Simulation summary

EuIr2Si2 [I4/mmm] by HSEsol → spin moment at the Eu site 6.83 μ_B
Ga2EuSe4 [Fddd, No. 70] by r2SCANh → spin moment at the Eu site 6.95 μ_B
EuF2 (europium difluoride) [Fm-3m, No. 225] by r2SCAN0 → spin moment at the Eu site 6.84 μ_B
orthorhombic europium trifluoride by GGA-PBE → spin moment at the Eu site 5.94 μ_B
K2EuGeSe5 [P21/c] by r2SCAN0 → spin moment at the Eu site 6.95 μ_B
EuK2SiSe5 [P2_1/c, No. 14] by DFT-LDA → spin moment at the Eu site 6.71 μ_B
CdEuGeSe4 [Ama2, No. 40] by r2SCANh → spin moment at the Eu site 6.93 μ_B
rock-salt europium(II) sulfide by GGA-PBEsol → spin moment at the Eu site 6.64 μ_B
EuB6 (europium hexaboride) [Pm-3m, No. 221] by vdW-DF-cx → spin moment at the Eu site 6.66 μ_B
EuVO4 [I41/amd] by PBE0 → spin moment at the Eu site 5.90 μ_B
Eu3In2P4 [Pnnm] by r2SCAN0 → spin moment at the Eu site 6.92 μ_B
ZnEu2BaO5 [Pnma, No. 62] by PBE0 → spin moment at the Eu site 5.90 μ_B
EuLiPSe4 [Ama2, No. 40] by r2SCAN+D3 → spin moment at the Eu site 6.83 μ_B
IrEuGe3 [I4mm, No. 107] by revPBE+D3 → spin moment at the Eu site 6.68 μ_B
EuCd2P2 [P-3m1] by RPBE → spin moment at the Eu site 6.80 μ_B
rock-salt europium(II) oxide by r²SCAN → spin moment at the Eu site 6.58 μ_B; vs experiment: ordered moment = 6.9 μB (rock salt, for Eu)
In2EuAs2 [P6_3/mmc, No. 194] by PBE0 → spin moment at the Eu site 6.93 μ_B
MgEu9B20O41S2 [P6_3/m, No. 176] by r2SCAN+D3 → spin moment at the Eu site 6.35 μ_B
EuKSiS4 [P2_1, No. 4] by optB88-vdW → spin moment at the Eu site 6.39 μ_B
EuSe2 [I4/mcm] by optB88-vdW → spin moment at the Eu site 6.72 μ_B
EuMnO3 (europium manganite) [Pnma, No. 62] by vdW-DF-cx → spin moment at the Eu site 6.27 μ_B, spin moment at the Mn site 2.64 μ_B
Eu (europium) [Im-3m, No. 229] by r2SCANh → spin moment at the Eu site 7.33 μ_B; vs experiment: Eu (bcc, Im-3m): ordered moment = 5.9 μB (for Eu, neutron diffraction)
Eu3Fe5O12 garnet by r2SCAN+rVV10 → spin moment at the Eu site 6.01 μ_B, spin moment at the Fe site 3.78 μ_B
Zn2EuP2 [P-3m1, No. 164] by LAK → spin moment at the Eu site 6.84 μ_B